r2SCAN run on lanthanum rhodium germanide (LaRhGe) (Pnma) finished: E_f = -0.95 eV atom⁻¹